Computed values

| Compound | Space group | Functional | Total magnetic moment per atom [μ_B/atom] |
|---|---|---|---|
| AuBa2Ga | R3m | r2SCAN | 0.00 |
| Au2Ba | P6/mmm | r²SCAN+rVV10 | 0.00 |
| Ag2CuTaTe4 | P-42m | r²SCAN+rVV10 | 0.00 |
| Pt5Y | F-43m | r2SCAN | 0.00 |
| CuLiSn | P6_3/mmc | PBEsol | 0.00 |
| ordered Mg0.75Zn0.25 | P6_3/mmc | r2SCAN | 0.00 |
| Ge2HfTe5 | Cmcm | r²SCAN+rVV10 | 0.00 |
| Ag2Br6Ir | P-31m | vdW-DF3-opt2 | 0.00 |
| BaS4Ta2 | P222_1 | r²SCAN+rVV10 | 0.00 |
| Cl6Cs2Ge | Fm-3m | r²SCAN+rVV10 | 0.00 |
| LaMgPd | P-62m | PBEsol | 0.00 |
| C2K2O6Sr | R-3m | r2SCAN | 0.00 |
| NiTi2W3 | P4/mmm | r2SCAN | 0.00 |
| Cs2PdSeTe | Imm2 | r²SCAN+rVV10 | 0.00 |
| LaNi2Sb2 | P4/nmm | r2SCAN | 0.00 |
| LiN2Re | R3m | r2SCAN | 0.00 |